r²SCAN+SOC gives Ba₂CuNiGe₆ (Amm2) (under 4 GPa) a N(E) within ~0.2 eV of E_F of 0.311 states/eV per atom.

HSE12 gives BaCuSi (P6̄m2) a N(E) within ~0.2 eV of E_F of 0.347 states/eV per atom and a mean magnitude of the group velocity on the Fermi surface of 7.231 10⁵ m/s.

r²SCAN+rVV10 predicts that La4Cr4SeS (C2/m) (remark: not the ground state; doubtful) has a N(E) within ~0.2 eV of E_F of 0.713 states/eV per atom.

LAK predicts that TiPt₄Al (Cmmm) (ε_biax = +3% in the (001) plane, all other strains zero) has a N(E) within ~0.2 eV of E_F of 0.409 states/eV per atom.

LDA gives W₂NbSb (P4₂/mmc) (at the lattice parameters of Ta₂NbSb) a N(E) within ~0.2 eV of E_F of 0.579 states/eV per atom.

MS-PBEl gives SrRuIrSi₂ (I4̄m2) a N(E) within ~0.2 eV of E_F of 0.449 states/eV per atom.

PBEsol gives rock-salt TiN (Fm-3m) (+1.5% biaxial strain in the (001) plane) a N(E) within ~0.2 eV of E_F of 0.414 states/eV per atom, a mean magnitude of the group velocity on the Fermi surface of 7.128 10⁵ m/s, an isotropically averaged Drude plasma energy of 7.752 eV, an in-plane Drude plasma frequency of 7.683 eV, a Drude plasma energy ħω_p along the c axis of 7.890 eV and an orientation-averaged ρλ product of 6.055 10⁻¹⁶ Ω m². Experiment gives unstrained TiN (Fm-3m) a plasma energy of 7 eV.

HSE03 predicts that TiAg3 (P63/mmc) (-1% biaxial strain in the (0001) plane) has a N(E) within ~0.2 eV of E_F of 0.495 states/eV per atom, a degree of spin polarisation around E_F of 18.19 % and a largest on-site spin moment of 1.502 μB.

r2SCAN gives Sr₄Zn (Pm3̄m) (at the lattice parameters of Sr₄Ag) (remark: doubtful) a N(E) within ~0.2 eV of E_F of 1.570 states/eV per atom.

SCAN+rVV10 predicts that Mg6Ga2N (Fm-3m) has a N(E) within ~0.2 eV of E_F of 0.414 states/eV per atom.

LDA gives Mg₃AgAl₃Ge₂ (P6̄2m) a N(E) within ~0.2 eV of E_F of 0.313 states/eV per atom.

MS-B86bl gives Ni₂CuAl (Fm3̄m) a N(E) within ~0.2 eV of E_F of 0.580 states/eV per atom, a mean magnitude of the group velocity on the Fermi surface of 4.617 10⁵ m/s and an E − E(P4/mmm) of 34.34 meV per atom.